Calculations on Mn at the Cu position in CuAl2 [I4/mcm] (theta phase, supercell of 96 atoms when defect-free) with DFT-r2SCAN yield a middle principal value of the elastic dipole tensor of 1.9 eV and a highest principal value of the elastic dipole tensor of 2.3 eV.